formula & system & method & remark & result \\
\hline
gaseous AlCl3(CO) & name: carbonyltrichloroaluminium & ωB97X-D3(BJ) & - & centre-to-ligand Al–Cl distance 2.089 Å; r(Al-C) 2.207 Å; θ(C–Al–Cl) 97 deg; bond angle ∠(Cl–Al–Cl) 118 deg \\
HCl* → Cl* + H* on Cl-precovered Mo(321) (9.0 Cl atoms/nm²) & lateral cell area: 1.11 nm² & harmonic transition-state theory on RPBE//rev-vdW-DF2 & the layer rearranges into a higher form than its reference, and a lower one may exist; the saddle is mainly another motion than the bond's breaking & log10 k$_{fwd}$ (s⁻¹) at 200 °C 1.2; log10 k$_{fwd}$ (s⁻¹) at 300 °C 3.2; log10 k$_{fwd}$ (s⁻¹) at 400 °C 4.5; log10 of the reverse rate coefficient in s⁻¹ per surface site at 300 °C, for unit coverages of the reacting species -0.2; log10 of the probability of reaction per impinging gas molecule at 300 °C, provided the layer does not block it -11.6 \\
clean Ge(001)-2×1 & reaction BH3(g) → BH2* + H* (dissociative adsorption; BH2 goes to the Sn atom and H to the Ge atom) at the two atoms of one dimer (bare Ge and bare Sn), 2.56 nm² cell & transition-state theory on rev-vdW-DF2//r²SCAN+rVV10 & r2SCAN+rVV10 missed its lab check on barriers; the adsorbed state is at another site & lg(k/s⁻¹), adsorbed state → TS, at 300 °C 9.1; lg(k/s⁻¹), adsorbed state → TS, at 400 °C 9.7; lg(k/s⁻¹), adsorbed state → TS, at 500 °C 10.2 \\
amorphous Si2N2O with 1.7 NH2, 3.4 OH and 3.4 NH per nm² & surface Si atom (bonded to 3 O and N; 1.8 Å below the surface's top heavy atom) & r²SCAN ΔSCF on r²SCAN+rVV10 geometries & its lab check passed, but had no case like this; one small patch, and a learned potential made the glass; the surface is metastable, as it has a lower form & Si 2p3/2 ionization potential (IP, relative to vacuum, aligned to one experimental line) 107.29 eV; Si 2p3/2 core-level shift with respect to the substrate line 0.63 eV; Si 2p3/2 BE shift from the substrate line (initial-state part only) 0.18 eV; Si 2p3/2 final-state shift vs. the substrate line 0.45 eV \\
bare NiAl(110) & surface Ni atom (bonded to H, 6 Al and 4 Ni; 0.2 Å below the adsorbate-free surface's top heavy atom; one of 2 alike) beside reacted HBr (split into Br (on Al and Ni) and H (on Ni)), coverage 1.08 per nm² & r²SCAN ΔSCF on r²SCAN+rVV10 geometries & its lab check passed, but had no case like this; other products may be lower & binding energy of the Ni 2p3/2 photoemission line (zero at the Fermi level, calibrated using one measured line) 852.77 eV; Ni 2p3/2 core-level shift with respect to the substrate line -0.10 eV; Ni 2p3/2 BE shift from the substrate line (initial-state part only) -0.11 eV; Ni 2p3/2 final-state shift vs. the substrate line 0.01 eV \\
thallium-doped SiGe (F-43m) with a dopant concentration of 3.7×10²⁰ atoms/cm³ (1.56% of the germanium replaced) & ordered alloy supercell, periodic charge-neutral doping, pristine r2SCAN lattice constants, SOC not included & TASK on r²SCAN geometries & not checked against measurements & penetration of the Fermi level into the valence band 0.202 eV; height of the conduction-band minimum (CBM) above the Fermi energy 1.191 eV \\
water attack facilitated by H$_{2}$SO$_{4}$(aq) on the SiN_x model cluster Si(OH)$_{3}$-NHSiH$_{3}$ with rupture of the Si–N bond & associative route in 1 M pre-associated etchant with 3 extra explicit solvent waters, an alternative to the lowest-lying route located & r²SCAN-D4/SMD//B3LYP-D4 & this method missed its lab check; ωB97M-V's Si-N barriers are far below those from measured etch rates & largest free energy barrier at 25 °C measured from the reactants or any preceding minimum 27.1 kJ/mol \\
cleavage of the Si–N bond of the silicon nitride cluster model Si(NH$_{2}$)(OH)$_{2}$-NH$_{2}$ by H$_{3}$PO$_{4}$ in aqueous solution & 3 additional explicit water molecules, 1 M etchant, associative mechanism & PBE0-D3(BJ)/SMD//B3LYP-D4 & this method missed its lab check & Gibbs free energy of the product complex relative to the separated reactants at 25 °C -102.4 kJ/mol \\
surface reaction RuO$_{3}$(OH)_ads → RuO$_{4}$_ads + H_ads on single-crystal Ru(0001) & - & harmonic transition-state theory on r²SCAN+rVV10//rev-vdW-DF2 & the same calculation in rev-vdW-DF2 missed its lab check on barriers & log10 k$_{fwd}$ (s⁻¹) at 200 °C 3.9; log10 k$_{fwd}$ (s⁻¹) at 300 °C 5.5; log10 k$_{fwd}$ (s⁻¹) at 400 °C 6.7; log10 of the reverse rate coefficient in s⁻¹ per surface site at 300 °C, for unit coverages of the reacting species 4.9 \\
gaseous W(CF3)Cl5⁺ & doublet, cation of: pentachloro(trifluoromethyl)tungsten & ωB97X-D3(BJ) & - & Hirshfeld spin population ρ$_{spin}$ of each Cl 0.03 \\
a-InZnO (In:Zn = 1:3) & Zn atom (bonded to 4 O; 3.40 Å from the defect) at interstitial H (charge -1; as a hydroxyl; nearest metals Zn at 2.4 Å, In at 2.5 Å, Zn at 2.6 Å, In at 2.6 Å and Zn at 2.8 Å) & r2SCAN & not checked against measurements; a learned potential made the glass; metals trap two of the electrons, and in HSE06 such forms are almost never as stable as charge +1; includes a lasting rearrangement of the glass; without the cell's charged background, about 0.2 eV higher per unit of positive charge; with the core hole its sign may differ & Zn 1s binding energy shift in the initial-state approximation, relative to the Zn mean in the pristine film -0.20 eV; initial-state contribution to the Zn 1s binding energy shift, referenced to the same atom with no defect present 0.05 eV \\
aminated (001) surface of monoclinic HfO$_{2}$ with bridging NH$_{2}$ and OH densities of 3.8 and 3.8 nm⁻², respectively & (dimethylamino)trimethylsilane adsorbed, slab cell with a surface area of 1.06 nm² & rev-vdW-DF2//r²SCAN+rVV10 & not checked against measurements; the slab has a lower form & adsorption energy for molecular (undissociated) adsorption, negative if favorable -0.60 eV \\